Calculated properties

| Compound | Symmetry | Case | Method | Remark | E$_{f}$ [eV] |
|---|---|---|---|---|---|
| Ba$_{3}$Al$_{5}$ | P6$_{3}$/mmc | neutral missing aluminum atom (10-fold site), 32-atom cell, Al-rich | r2SCAN meta-GGA | - | 1.69 |
| Ca$_{2}$InGaN$_{2}$ | P4mm | neutral missing gallium atom, 24-atom cell, from the pure elements | HSE06 hybrid DFT | doubtful: it includes the strain energy of another functional's geometry | 3.06 |
| Fr$_{3}$LuF$_{6}$ | I4/m | neutral missing francium atom (6-fold site), 30-atom cell, from the pure elements | r2SCAN meta-GGA | doubtful: it includes the strain energy of another functional's geometry | 6.24 |
| Y$_{2}$TaPd$_{9}$ | P4/mmm | neutral missing yttrium atom, 24-atom cell, from the pure elements | HSE06 hybrid DFT | doubtful: it includes the strain energy of another functional's geometry | 5.55 |
| MgCd2HgS4 | Pm | neutral Hg interstitial, 32-atom cell, from the pure elements | PBEsol+D3(BJ) | doubtful: it includes the strain energy of another functional's geometry | 1.66 |
| HfNbO4 | P-421m | neutral Nb vacancy, 24-atom cell, from the pure elements | DFT (PBEsol) | doubtful: a missing or small moment may come from starting with too little spin, or none | 4.36 |
| Ag$_{14}$InSn | P4/mmm | neutral interstitial oxygen atom, 32-atom cell, from the pure elements | SevenNet-0 (machine-learned potential) | - | -0.57 |
| Ge2Si3C2 | Cm | neutral C-on-Ge antisite (site 1 of 4), 42-atom cell, from the pure elements | r²SCAN+SOC | doubtful: it includes the strain energy of another functional's geometry | -1.43 |